Relaxed structures from a DFT study of AlH2 adsorbed on Al/Cu-terminated θ-CuAl2(101)

They can include metastable forms and reference structures, such as a clean host or a free molecule. Learned potentials proposed many of the starting structures, and made any amorphous part.

A slab (Al49Cu24H2), relaxed in rev-vdW-DF2 with the first 30 atoms held:
75
Lattice="12.0884 0 0 -3.0221 11.6434 0 0 0 22.5" pbc="T T F"
Al 3.979 2.763 6
Al 10.023 2.763 6
Al 0.957 6.644 6
Al 7.001 6.644 6
Al -2.065 10.525 6
Al 3.979 10.525 6
Cu 0 1.254 6.348
Cu 6.044 1.254 6.348
Cu 3.022 5.135 6.348
Cu 9.066 5.135 6.348
Cu 0 9.016 6.348
Cu 6.044 9.016 6.348
Al 0.957 3.626 6.696
Al 7.001 3.626 6.696
Al 3.979 7.507 6.696
Al 10.023 7.507 6.696
Al 0.957 11.388 6.696
Al 7.001 11.388 6.696
Al 2.065 1.235 7.896
Al 8.11 1.235 7.896
Al -0.957 5.116 7.896
Al 5.088 5.116 7.896
Al 2.065 8.997 7.896
Al 8.11 8.997 7.896
Cu 3.022 3.607 8.244
Cu 9.066 3.607 8.244
Cu 0 7.488 8.244
Cu 6.044 7.488 8.244
Cu 3.022 11.369 8.244
Cu 9.066 11.369 8.244
Al 5.075 2.086 8.588
Al 11.113 2.08 8.585
Al 2.043 5.956 8.588
Al 8.096 5.954 8.591
Al 5.059 9.845 8.591
Al -0.966 9.85 8.596
Al 0.963 3.561 9.74
Al 3.992 7.446 9.745
Al 10.02 7.452 9.742
Al 7.021 3.566 9.76
Al 0.977 11.343 9.762
Al 7.013 11.327 9.755
Cu 3.015 2.046 10.15
Cu 9.063 2.043 10.145
Cu 6.056 5.923 10.138
Cu 9.048 9.809 10.137
Cu -0.008 5.94 10.165
Cu 2.996 9.805 10.162
Al 0.955 8.28 10.444
Al 0.965 0.504 10.502
Al 7.014 0.493 10.515
Al 4.024 4.369 10.512
Al 10.029 4.399 10.532
Al 7.026 8.247 10.507
Al 5.066 2.005 11.643
Al 11.09 2.002 11.649
Al 2.059 5.837 11.614
Al 5.06 9.755 11.626
Al 8.124 5.896 11.685
Al -1.027 9.763 11.662
Cu 3.05 0.434 12.032
Cu 9.098 0.418 12.03
Cu 0.017 4.316 12.011
Cu 6.102 4.319 12.04
Cu 3.071 8.167 12.023
Cu 9.092 8.186 12.021
Al 1.661 2.536 12.327
Al 7.738 2.527 12.337
Al 4.792 6.446 12.336
Al 1.631 10.248 12.333
Al -1.128 6.633 12.368
Al 7.716 10.268 12.355
H -0.036 7.344 13.601
Al 1.557 7.91 13.845
H 1.868 7.66 15.388

A slab (Al49Cu24H2), relaxed in rev-vdW-DF2 with the first 30 atoms held:
75
Lattice="12.0884 0 0 -3.0221 11.6434 0 0 0 22.5" pbc="T T F"
Al 3.979 2.763 6
Al 10.023 2.763 6
Al 0.957 6.644 6
Al 7.001 6.644 6
Al -2.065 10.525 6
Al 3.979 10.525 6
Cu 0 1.254 6.348
Cu 6.044 1.254 6.348
Cu 3.022 5.135 6.348
Cu 9.066 5.135 6.348
Cu 0 9.016 6.348
Cu 6.044 9.016 6.348
Al 0.957 3.626 6.696
Al 7.001 3.626 6.696
Al 3.979 7.507 6.696
Al 10.023 7.507 6.696
Al 0.957 11.388 6.696
Al 7.001 11.388 6.696
Al 2.065 1.235 7.896
Al 8.11 1.235 7.896
Al -0.957 5.116 7.896
Al 5.088 5.116 7.896
Al 2.065 8.997 7.896
Al 8.11 8.997 7.896
Cu 3.022 3.607 8.244
Cu 9.066 3.607 8.244
Cu 0 7.488 8.244
Cu 6.044 7.488 8.244
Cu 3.022 11.369 8.244
Cu 9.066 11.369 8.244
Al 5.066 2.075 8.588
Al 11.118 2.073 8.59
Al 2.056 5.97 8.596
Al 8.082 5.964 8.591
Al -0.975 9.843 8.585
Al 5.075 9.848 8.588
Al 0.954 3.571 9.74
Al 7.014 3.565 9.745
Al 0.963 11.323 9.74
Al 10.035 7.446 9.755
Al 3.999 7.462 9.762
Al 7.021 11.329 9.76
Cu 9.078 2.042 10.138
Cu -0.018 5.928 10.136
Cu 9.063 9.805 10.145
Cu 3.014 2.059 10.165
Cu 6.018 5.924 10.162
Cu 3.015 9.808 10.15
Al 3.977 4.399 10.443
Al 0.963 0.518 10.532
Al 7.047 0.488 10.512
Al 10.049 4.366 10.506
Al 0.965 8.267 10.503
Al 7.014 8.256 10.515
Al 5.083 1.956 11.613
Al 8.083 5.873 11.625
Al -0.998 9.764 11.649
Al 5.066 9.767 11.643
Al 11.146 2.015 11.686
Al 1.994 5.881 11.662
Cu 3.04 0.436 12.01
Cu 9.124 0.438 12.039
Cu 0.025 4.306 12.021
Cu 6.094 4.286 12.024
Cu 3.05 8.197 12.032
Cu 9.098 8.18 12.03
Al 7.815 2.566 12.336
Al 4.652 6.365 12.334
Al 1.66 10.297 12.327
Al 7.738 10.289 12.337
Al 1.893 2.754 12.366
Al -1.35 6.388 12.355
H 2.987 3.459 13.599
Al 4.58 4.027 13.845
H 4.885 3.781 15.39

A slab (Al49Cu24H2), relaxed in rev-vdW-DF2 with the first 30 atoms held:
75
Lattice="12.0884 0 0 -3.0221 11.6434 0 0 0 22.5" pbc="T T F"
Al 3.979 2.763 6
Al 10.023 2.763 6
Al 0.957 6.644 6
Al 7.001 6.644 6
Al -2.065 10.525 6
Al 3.979 10.525 6
Cu 0 1.254 6.348
Cu 6.044 1.254 6.348
Cu 3.022 5.135 6.348
Cu 9.066 5.135 6.348
Cu 0 9.016 6.348
Cu 6.044 9.016 6.348
Al 0.957 3.626 6.696
Al 7.001 3.626 6.696
Al 3.979 7.507 6.696
Al 10.023 7.507 6.696
Al 0.957 11.388 6.696
Al 7.001 11.388 6.696
Al 2.065 1.235 7.896
Al 8.11 1.235 7.896
Al -0.957 5.116 7.896
Al 5.088 5.116 7.896
Al 2.065 8.997 7.896
Al 8.11 8.997 7.896
Cu 3.022 3.607 8.244
Cu 9.066 3.607 8.244
Cu 0 7.488 8.244
Cu 6.044 7.488 8.244
Cu 3.022 11.369 8.244
Cu 9.066 11.369 8.244
Al 5.068 2.079 8.589
Al 11.113 2.077 8.612
Al 2.043 5.951 8.599
Al 8.098 5.963 8.594
Al -0.986 9.839 8.58
Al 5.079 9.851 8.595
Al 3.969 7.446 9.733
Al 0.961 11.322 9.718
Al 0.957 3.583 9.752
Al 6.999 3.584 9.777
Al 10.04 7.451 9.762
Al 7.012 11.339 9.764
Cu 6.036 5.911 10.117
Cu 3.017 9.816 10.143
Cu 3.012 2.066 10.162
Cu 9.048 2.058 10.165
Cu -0.018 5.93 10.152
Cu 9.051 9.806 10.151
Al 0.954 0.51 10.521
Al 7.025 0.503 10.511
Al 3.994 4.419 10.473
Al 10.024 4.381 10.51
Al 0.966 8.27 10.503
Al 7.024 8.267 10.491
Al 5.06 2.003 11.617
Al -1.005 9.744 11.646
Al 11.123 2.016 11.684
Al 1.992 5.933 11.71
Al 8.046 5.864 11.67
Al 5.059 9.778 11.655
Cu 3.041 0.403 11.967
Cu 9.095 0.446 12.046
Cu -0.002 4.318 12.029
Cu 3.049 8.212 12.022
Cu 9.079 8.182 12.038
Cu 5.958 4.362 12.135
Al 5.022 6.767 12.242
Al 7.717 2.59 12.345
Al 1.792 2.679 12.306
Al 1.66 10.289 12.329
Al 7.746 10.318 12.348
Al -1.363 6.402 12.366
H 3.042 3.079 13.463
Al 3.815 4.629 13.47
H 3.483 5.071 14.97

A slab (Al49Cu24H2), relaxed in rev-vdW-DF2 with the first 30 atoms held:
75
Lattice="12.0884 0 0 -3.0221 11.6434 0 0 0 22.5" pbc="T T F"
Al 3.979 2.763 6
Al 10.023 2.763 6
Al 0.957 6.644 6
Al 7.001 6.644 6
Al -2.065 10.525 6
Al 3.979 10.525 6
Cu 0 1.254 6.348
Cu 6.044 1.254 6.348
Cu 3.022 5.135 6.348
Cu 9.066 5.135 6.348
Cu 0 9.016 6.348
Cu 6.044 9.016 6.348
Al 0.957 3.626 6.696
Al 7.001 3.626 6.696
Al 3.979 7.507 6.696
Al 10.023 7.507 6.696
Al 0.957 11.388 6.696
Al 7.001 11.388 6.696
Al 2.065 1.235 7.896
Al 8.11 1.235 7.896
Al -0.957 5.116 7.896
Al 5.088 5.116 7.896
Al 2.065 8.997 7.896
Al 8.11 8.997 7.896
Cu 3.022 3.607 8.244
Cu 9.066 3.607 8.244
Cu 0 7.488 8.244
Cu 6.044 7.488 8.244
Cu 3.022 11.369 8.244
Cu 9.066 11.369 8.244
Al 5.076 2.082 8.594
Al 11.11 2.071 8.598
Al 2.058 5.971 8.595
Al 8.08 5.957 8.58
Al -0.976 9.841 8.589
Al 5.069 9.84 8.612
Al 0.948 3.565 9.733
Al 10.028 7.44 9.718
Al 7.019 3.569 9.763
Al 3.991 7.459 9.764
Al 0.954 11.346 9.777
Al 7.002 11.345 9.751
Cu 3.014 2.029 10.117
Cu -0.004 5.935 10.143
Cu 9.051 2.049 10.152
Cu 6.03 5.925 10.15
Cu 3.004 9.821 10.165
Cu 9.057 9.827 10.162
Al 0.971 0.537 10.473
Al 7.003 0.5 10.509
Al 4.002 4.386 10.492
Al 10.033 4.388 10.504
Al 0.981 8.265 10.511
Al 6.999 8.272 10.521
Al 8.062 5.864 11.646
Al -0.984 9.766 11.617
Al 5.024 1.983 11.669
Al 11.061 2.052 11.712
Al 2.038 5.898 11.656
Al 5.08 9.778 11.684
Cu 9.067 0.436 12.028
Cu 0.028 4.332 12.022
Cu 6.058 4.3 12.037
Cu 3.051 8.208 12.046
Cu 9.087 8.165 11.967
Cu 2.936 0.48 12.135
Al 1.997 2.883 12.243
Al -1.361 6.408 12.329
Al 4.726 6.437 12.348
Al 1.673 10.352 12.345
Al 7.837 10.439 12.304
Al 7.704 2.52 12.366
Al 0.797 0.743 13.473
H 9.088 10.838 13.464
H 0.457 1.192 14.969

A slab (Al49Cu24H2), relaxed in rev-vdW-DF2 with the first 30 atoms held:
75
Lattice="12.0884 0 0 -3.0221 11.6434 0 0 0 22.5" pbc="T T F"
Al 3.979 2.763 6
Al 10.023 2.763 6
Al 0.957 6.644 6
Al 7.001 6.644 6
Al -2.065 10.525 6
Al 3.979 10.525 6
Cu 0 1.254 6.348
Cu 6.044 1.254 6.348
Cu 3.022 5.135 6.348
Cu 9.066 5.135 6.348
Cu 0 9.016 6.348
Cu 6.044 9.016 6.348
Al 0.957 3.626 6.696
Al 7.001 3.626 6.696
Al 3.979 7.507 6.696
Al 10.023 7.507 6.696
Al 0.957 11.388 6.696
Al 7.001 11.388 6.696
Al 2.065 1.235 7.896
Al 8.11 1.235 7.896
Al -0.957 5.116 7.896
Al 5.088 5.116 7.896
Al 2.065 8.997 7.896
Al 8.11 8.997 7.896
Cu 3.022 3.607 8.244
Cu 9.066 3.607 8.244
Cu 0 7.488 8.244
Cu 6.044 7.488 8.244
Cu 3.022 11.369 8.244
Cu 9.066 11.369 8.244
Al 5.067 2.078 8.587
Al 11.12 2.083 8.588
Al 8.071 5.945 8.567
Al 2.036 5.962 8.592
Al -0.98 9.846 8.581
Al 5.086 9.856 8.617
Al 10.016 7.441 9.699
Al 0.965 11.329 9.738
Al 0.961 3.579 9.76
Al 7.008 3.552 9.757
Al 3.972 7.445 9.752
Al 7.055 11.336 9.79
Cu 2.999 2.044 10.137
Cu 9.056 2.03 10.146
Cu 5.992 5.903 10.13
Cu 2.987 9.795 10.138
Cu -0.026 5.951 10.162
Cu 9.082 9.807 10.184
Al 0.981 0.458 10.548
Al 7.02 0.484 10.494
Al 10.054 4.349 10.495
Al 3.963 4.367 10.508
Al 6.952 8.246 10.458
Al 0.87 8.316 10.568
Al 5.06 1.995 11.631
Al 11.106 2 11.624
Al 8.02 5.783 11.579
Al 2.013 5.887 11.641
Al 4.993 9.758 11.686
Cu 8.974 8.053 11.905
Al -1.04 9.802 11.867
Cu 9.093 0.417 12.036
Cu 3.081 0.466 12.023
Cu 0.013 4.32 12.043
Cu 6.035 4.289 12.031
Cu 3.021 8.183 12.025
Al 1.664 2.533 12.337
Al 7.712 2.517 12.345
Al -1.388 6.399 12.325
Al 4.666 6.39 12.341
Al 1.717 10.337 12.326
Al 7.63 10.176 12.366
H -1.349 9.97 13.66
Al 9.463 8.908 14.044
H 9.469 8.535 15.588
